Compound & Case & Method & Remark & Result \\
\hline
biaxially strained (−3.0%) clean Si(001)-(2×1) & reaction Si2H6(g) → Si2H5* + H* (dissociative adsorption) at the two atoms of one dimer (bare Si and bare Si), 2.22 nm² surface cell & transition-state theory on r2SCAN+rVV10 & this method missed its lab check on barriers & log10 of the rate in s⁻¹ per unoccupied site for gas-phase reactant at 1 Torr crossing the barrier at 400 °C 3.9; log10 of the rate in s⁻¹ per unoccupied site for gas-phase reactant at 1 Torr crossing the barrier at 600 °C 3.2; log10 of the rate in s⁻¹ per unoccupied site for gas-phase reactant at 1 Torr crossing the barrier at 800 °C 2.9; log10 of the rate in s⁻¹ per unoccupied site for gas-phase reactant at 1 Torr crossing the barrier at 1000 °C 2.7; log10[k(400 °C)/s⁻¹], starting from the adsorbed state 10.2; log10[k(600 °C)/s⁻¹], starting from the adsorbed state 10.5 \\
α-quartz SiO2(0001) slab at a geminal hydroxyl coverage of 9.7 OH/nm² & etch step (*O)2Si(OH)2 + H2O(g) → (*O)Si(OH)3 + *OH (H2O breaking the Si-O back bond, with a neighbouring group of the surface as the proton's relay), 1.44 nm² surface cell & transition-state theory on HSE06-D3(BJ)//r2SCAN+rVV10 with a CCSD(T) cluster correction & r2SCAN+rVV10 missed its lab check on barriers; a higher saddle may lie on the way & log10 of the forward rate per vacant site (s⁻¹) from the gas at a reactant partial pressure of 1 Torr and 25 °C -26.8; log10 of the forward rate per vacant site (s⁻¹) from the gas at a reactant partial pressure of 1 Torr and 250 °C -14.8; log10 of the forward rate per vacant site (s⁻¹) from the gas at a reactant partial pressure of 1 Torr and 600 °C -8.3; log base 10 of the per-second reaction rate constant of the adsorbed species at 25 °C -23.5; log base 10 of the per-second reaction rate constant of the adsorbed species at 250 °C -8.6; log base 10 of the per-second reaction rate constant of the adsorbed species at 600 °C -0.6 \\